First-principles data

With hybrid DFT (HSE06), we obtain for the Be_C-V_C complex in cubic diamond (carbon) (charge -2, spin 1, about C3v symmetry, nucleus: C with 4 C at 1.54 to 1.56 Å, 2.47 Å from the atom with the most spin, mean of 3 alike) an isotropic ¹³C hyperfine coupling a of 11.9 MHz, an axial ¹³C hyperfine coupling b (A∥ = a + 2b) of 1.68 MHz, a net spin on the atom (in its Voronoi cell) of 0.025 electrons, a net s spin on the atom (in its PAW sphere) of 0.004 electrons and a net p spin on the atom (in its PAW sphere) of 0.016 electrons.

Calculations on Ru on Si's site in 4H-SiC (space group P63mc) (4H polytype, charge -1, spin 1/2, on the hexagonal site of Si, about Cs symmetry, nucleus: C with 4 Si at 1.88 to 1.90 Å, 4.77 Å from the atom with the most spin, mean of 2 alike) with hybrid DFT (HSE06) yield an isotropic ¹³C hyperfine coupling a of 19.9 MHz, an axial ¹³C hyperfine coupling b (A∥ = a + 2b) of 1.71 MHz, a net spin on the atom (in its Voronoi cell) of 0.018 electrons, a net s spin on the atom (in its PAW sphere) of 0.003 electrons and a net p spin on the atom (in its PAW sphere) of 0.009 electrons.